DFT results

With HSE06 on r²SCAN+rVV10 geometries, we obtain for antipolar orthorhombic (Pbca) ZrO2 with Ge on 6.25% of the cation sites, with the dopants filling adjacent cation planes in turn, normal to the polar phase's c axis (Zr$_{30}$Ge$_2$O$_{64}$ supercell, zero stress) (remark: not checked against measurements) a highest filled level relative to the polar Pca21 phase's (aligned at the anions) of 0.05 eV and a lowest empty level relative to the polar Pca21 phase's (aligned at the anions) of -0.47 eV.
With optB88-vdW//rev-vdW-DF2, we obtain for MoF$_3$ on the Si-terminated (110) surface of Mo$_3$Si (remark: the same calculation in rev-vdW-DF2 missed its lab check) an adsorption energy (negative if bound) of -3.72 eV and a formation energy (against Mo(s), HF(g) and H2(g)) of -2.55 eV.
With ωB97X-D3(BJ), we obtain for gaseous WF4Cl2⁻ (doublet, anion of: dichlorotetrafluorotungsten) a Hirshfeld charge on the W atom of 0.61 e, a least positive Hirshfeld charge on one F atom of -0.28 e, a most positive Hirshfeld charge on one F atom of -0.22 e, a Hirshfeld charge on each Cl atom of -0.31 e, a Hirshfeld spin population on the W atom of 0.77 and a lowest Hirshfeld spin population on one F atom of 0.00.
With harmonic transition-state theory on optB88-vdW//rev-vdW-DF2, we obtain for the splitting of surface-bound Mo(C$_6$H$_6$)(NH$_3$) into surface-bound Mo(C$_6$H$_6$)(NH$_2$) and one hydrogen adatom on the (001) face of beta-Mo$_2$N terminated by molybdenum and nitrogen (remark: the same calculation in rev-vdW-DF2 missed its lab check on barriers) a log10 of the backward rate constant in s⁻¹ (300 °C, per site at unit coverages) of -0.6.
Calculations on substitutional F at the O site in a-InGaZnO with In:Ga:Zn = 4:1:1 (in place of an O atom that was bonded to four In atoms at 2.12, 2.15, 2.17 and 2.20 Å) with DFT (r2SCAN) (remark: a learned potential made the glass; not checked against measurements; one site in one model) yield a reaction energy of filling the O vacancy (negative if favourable) (from ½F2, charge 0 when empty and +1 when filled, Fermi level at the conduction band minimum) of -4.94 eV and a reaction energy of filling the O vacancy (negative if favourable) (from ½F2, charge +2 when empty and +1 when filled, Fermi level at the conduction band minimum) of -3.45 eV.
With PBE0-D3(BJ)//ωB97X-D3(BJ), we obtain for the gas-phase reaction e + V(O)H → VH + O⁺ + 2e (remark: not checked against measurements) a thermochemical threshold energy at 0 K of 19.89 eV.
With DFT (r2SCAN), we obtain for Ti-doped Σ13 (431)[-111] symmetric tilt grain boundary in bcc Mo (Mo-site substitution at the site of greatest compression, GB area per solute 1.01 nm²) (remark: this method missed its lab check) a segregation energy from a substitutional site in bulk Mo (negative if bound) of 0.38 eV.
Calculations on the reaction dmap* + N2H4* → Hdmap* + NH2NH* on Cu(111) (Hdmap: 1-dimethylamino-2-propanol, dmap: 1-dimethylamino-2-propoxide) with rev-vdW-DF2 yield a N-H distance in the transition state (breaking bond) of 1.32 Å, a O-H distance in the transition state (forming bond) of 1.18 Å, a magnitude of the transition state's imaginary frequency (rigid slab) of 625 cm-1, a net Bader charge on the adsorbate in the transition state of -0.47 e and a zero-point correction to the forward barrier of -0.16 eV.
With rev-vdW-DF2 with spin-orbit coupling, we obtain for a 4-layer-thick MoS$_2$ film with an AbA/CaC/AbA/BaB layer sequence (stacking order: bottom → top, anions: uppercase) (remark: not checked against measurements) a mean electrostatic potential at layer 2's atoms minus layer 1's (from the bottom) of 70.0 mV, a mean electrostatic potential at layer 3's atoms minus layer 2's (from the bottom) of -62.0 mV and a mean electrostatic potential at layer 4's atoms minus layer 3's (from the bottom) of -10.3 mV.
Calculations on the reaction RhCp(CO)2* + O* → Rh(cyclo[CCHCHCHCH])(CO)2* + OH* on Rh(211) with rev-vdW-DF2 (remark: this method puts whole depositions too far uphill; a bond is so stretched that an adsorbate may be little more than its pieces) yield a reaction energy (each species adsorbed separately) of 0.01 eV.
With ωB97M-V//ωB97X-D3(BJ), we obtain for gaseous WH2Cl4 (name: tetrachlorodihydridotungsten) (remark: not checked against measurements) a vertical ionization energy of 10.37 eV, an adiabatic ionization energy (the cation is rearranged) of 7.59 eV, a vertical electron affinity of 3.15 eV, an adiabatic electron affinity of 3.55 eV and an anion vertical detachment energy of 3.84 eV.
Calculations on Ir on Si's site in diamond cubic Si [Fd-3m] with DD-RSH-CAM (remark: spin-orbit coupling matters here, and is left out; less sure for a partly filled d or f shell) yield a transition level above valence band (+1/0) of 0.56 eV and a transition level below conduction band (+1/0) of 0.52 eV. Experimentally, Si (Fd-3m) has a defect level below the conduction band of 0.62 eV (for Ir, donor, substitutional, DLTS).